Calculated properties

* CsOH·3H$_2$O in P2$_1$/c: r²SCAN+rVV10 (remark: without LO-TO splitting) highest zone-center phonon frequency 3534 cm⁻¹
* ordered Mg$_{0.5}$Hg$_{0.5}$S in P3m1: r²SCAN + SOC (remark: The undoped crystal's own electrons and holes change the coefficient by 10 μV/K or more up to 10¹⁸ per cm³ at 900 K, and the second set's often at heavier doping and lower temperature too. Those values hang on the gap, and on giving electrons and holes the same relaxation time. r2SCAN usually makes a gap too narrow. HSE06 gives these bands a gap of 1.72 eV) undoped carriers of each sign (600 K) 5.2e+14 per cm³, undoped carriers of each sign (900 K) 4e+16 per cm³